At the PBEsol ΔSCF on r2SCAN+rVV10 geometries level, a C atom (in C5H2F6O2; bonded to H and 2 C) of reacted hexafluoroacetylacetone (enol) (turned into C6H5F6O2 (with CH3 from the slab, on Si)) on amorphous SiO2 bearing 4.1 silicon-bound CH3 groups per square nanometer (adsorbed at an areal density of 0.69/nm²) (remark: not checked against measurements; one small patch, and a learned potential made the glass; other products may be lower) shows a C 1s core-level shift (CLS) referenced to C bonded to H and 2 C atoms in gas-phase hexafluoroacetylacetone (Hhfac) of -1.93 eV.
According to RPBE, a dangling bond on an N atom bonded to three Ga, near Si3N4/polar-Al0.25Ga0.75N interfaces (0.9 Å into the Al0.25Ga0.75N from interface 2, the N face, (000-1), of Al0.25Ga0.75N against Si3N4, total charge 0, reaction: N-H + H′2 → N-H′ + HH′) (remark: one path at one site in one model; an end point may not be fully relaxed; the path dips below its end; not checked against measurements) has an energy of the final state with respect to the neutral passivated site alone and a free H2 molecule of 1.22 eV.